1. NaTmO<sub>2</sub> [I4<sub>1</sub>/amd, #141]: SevenNet-0 (machine-learned potential) volume per atom 13 A^3/atom
2. Al<sub>5</sub>InGa<sub>2</sub>N<sub>8</sub> [Cm, #8]: DFT-LDA (remark: doubtful: it includes the strain energy of another functional's geometry) ΔE<sub>mix</sub> vs. Pm In<sub>3</sub>GaN<sub>4</sub> and Pm Al<sub>3</sub>GaN<sub>4</sub> 23.19 meV per atom
3. Sb<sub>2</sub>SeTe<sub>2</sub> [R3m, #160], two-dimensional crystal, layer count 1: HSE06@PBE (remark: doubtful) electron affinity χ 4.3 eV
4. W3Ge2Si4 [C2/m], (010) surface, 9.2 Å film: RPBE near-Fermi-level density of states (DOS, window half-width ≈ 0.2 eV) 0.575 states/eV per atom
5. SnSb<sub>2</sub>Se<sub>2</sub>Te<sub>2</sub> [R3m, #160]: rVV10 lattice constant a 4.294 Å, unit-cell edge length c 41.24 Å, volumetric mass density 5.866 g/cm³, average nearest-neighbor distance 2.983 Å, mean interlayer distance 13.75 Å
6. SrAg<sub>2</sub>Si<sub>2</sub> [I4/mmm, #139], Ge atom occupying a Si lattice site, site fraction 1/10: GGA-PBE near-Fermi-level density of states (DOS, window half-width ≈ 0.4 eV) 0.314 states/eV per atom
7. InN (indium nitride), neutral In vacancy defect, supercell of 36 atoms: GGA-PBEsol calculated E<sub>gap</sub> (HOMO-LUMO) 0.000 eV
8. GaAlNP [P3m1, #156], (11-20)-oriented surface, 8.6 Å thin film: HSE06 hybrid DFT calculated minimum direct band gap 1.933 eV
9. HfTaSi [Amm2, #38], Y atom occupying a Hf lattice site (next to 6 Si and 4 Ta), doped with 8.33% yttrium: GGA-PBE (remark: doubtful: the average over energy may be far from the value at the Fermi level itself, and can even change the other way) near-Fermi-level density of states (DOS, window half-width ≈ 0.4 eV) 0.679 states/eV per atom
10. MgCd<sub>3</sub>Te<sub>4</sub> [P3m1, #156], neutral Te vacancy defect (site 1 of 4), supercell of 32 atoms: GGA-PBE calculated maximum bandgap in the neighbourhood of the Fermi energy 1.058 eV, calculated E<sub>gap</sub> (HOMO-LUMO) 1.058 eV
11. AlGaSb<sub>2</sub> [Cm, #8]: PBE+D3(BJ) E<sub>form</sub> -0.1 eV/atom
12. Li<sub>4</sub>GeSiS<sub>6</sub> [Cm, #8], (010)-oriented surface, 17.7 Å thin film: PBE+D3 (remark: doubtful: it includes the strain energy of another functional's geometry) surface energy σ 0.4 J/m²
13. antifluorite magnesium germanide [Fm-3m, #225]: HSE06+D3(BJ) calculated band-gap energy 0.5 eV [expt.: band gap 0.54 eV (antifluorite, 298 K, indirect)]
14. CsAl<sub>3</sub> [F222, #22], Sn atom occupying an Al lattice site (4-fold site), site fraction 1/18: r2SCAN meta-GGA energy of substitution -0.3 eV
15. GeSiO<sub>4</sub> [Cmmm, #65], F atom occupying an O lattice site (next to 2 Ge and 1 Si), site fraction 1/16: GGA-PBEsol lattice constant a 6.189 Å, lattice parameter b 6.178 Å, unit-cell edge length c 2.809 Å, ⟨d⟩ from the doped site to its 3 NNs 2.008 Å, change in cell volume per atom 3.865 %
16. Si<sub>7</sub>C [R3, #146], As atom occupying a C lattice site, site fraction 1/4: GGA-PBE near-Fermi-level density of states (DOS, window half-width ≈ 0.4 eV) 0.200 states/eV per atom